DFT results

r2SCAN+rVV10 predicts that Ca-doped polar orthorhombic Hf$_{0.5}$Zr$_{0.5}$O$_{2}$ (Pca2₁) with Ca on 3.12% of cation sites and charge-compensating vacancies on 1.56% of O sites ((001) layer biaxially strained by -3%, one Zr$_{16}$Hf$_{15}$CaO$_{63}$ quasirandom cell, no configurational averaging) has an effective coordination number of Ca of 5.8, a mean bond length of Ca of 2.267 Å, an effective coordination number of Hf of 6.7, a mean bond length of Hf of 2.105 Å, an effective coordination number of Zr of 6.7 and a mean bond length of Zr of 2.119 Å.
r2SCAN+rVV10 gives Ca-doped polar orthorhombic ZrO$_{2}$ (Pca2₁) with Ca on 3.12% of cation sites and charge-compensating vacancies on 1.56% of O sites (polar-phase (111) in-plane lattice, ε$_{∥}$ = -1%, this phase in its lowest-energy epitaxial orientation, single quasirandom Zr$_{31}$CaO$_{63}$ supercell) an effective coordination number of Ca of 6.0, a mean bond length of Ca of 2.293 Å, an effective coordination number of Zr of 6.7, a mean bond length of Zr of 2.137 Å, an effective coordination number of O of 3.4 and a mean bond length of O of 2.138 Å.
r2SCAN+rVV10 gives the antipolar Pbca phase of HfO$_{2}$ with Ca and Mo substituted on 6.25% and 6.25% of the cation sites, respectively (fully relaxed Hf$_{28}$Ca$_{2}$Mo$_{2}$O$_{64}$ supercell, one special quasi-random structure) an effective coordination number of Ca of 6.8, a mean bond length of Ca of 2.295 Å, an effective coordination number of Hf of 6.7, a mean bond length of Hf of 2.130 Å, an effective coordination number of Mo of 6.5 and a mean bond length of Mo of 1.977 Å.